Calculated properties

Within r²SCAN, B4Ba2FeRh4 (Fmmm) is found to have a shear modulus of 72 GPa and a Young modulus of 183 GPa.

Ag4O12Sb3Ta (R3m) was studied in r²SCAN, where its shear modulus equals 73 GPa and its Young modulus equals 189 GPa.

Within r²SCAN, Cm2ZrO5 (C2/c) is found to have a shear modulus of 61 GPa and a Young modulus of 161 GPa.

Within r²SCAN, AlPtSi (F-43m) is found to have a shear modulus of 42 GPa and a Young modulus of 117 GPa.

Within r²SCAN, AuMn5Pd2 (P4/mmm) is found to have a shear modulus of 55 GPa and a Young modulus of 143 GPa.

Within r²SCAN, H2MnN6V11 (Pm) is found to have a shear modulus of 147 GPa and a Young modulus of 371 GPa.

Fe5Ni5Si6 (Amm2) was studied in r²SCAN, where its shear modulus equals 79 GPa and its Young modulus equals 208 GPa.

Within r2SCAN+rVV10, MgNa3O5Ta (P-1) is found to have a shear modulus of 73 GPa and a Young modulus of 179 GPa.

BeGe2Sb4Zn (I-42m) was studied in r²SCAN, where its shear modulus equals 35 GPa and its Young modulus equals 88 GPa.

Within r²SCAN, ZnTiN2 (Pmc21) is found to have a shear modulus of 63 GPa and a Young modulus of 169 GPa.

Within r²SCAN, Mn2SiC (P63/mmc) is found to have a shear modulus of 109 GPa and a Young modulus of 275 GPa.

Within r²SCAN, C3HfTi2 (Immm) is found to have a shear modulus of 187 GPa and a Young modulus of 451 GPa.

Within r²SCAN, CoCrErSi2 (P4/nmm) is found to have a shear modulus of 63 GPa and a Young modulus of 162 GPa.

B2NTi4 (P21) was studied in r²SCAN, where its shear modulus equals 158 GPa and its Young modulus equals 379 GPa.

Within r²SCAN, CoO3Sc perovskite is found to have a shear modulus of 118 GPa and a Young modulus of 303 GPa.

Ti11SnN11 (P4/mmm) was studied in r²SCAN, where its shear modulus equals 105 GPa and its Young modulus equals 270 GPa.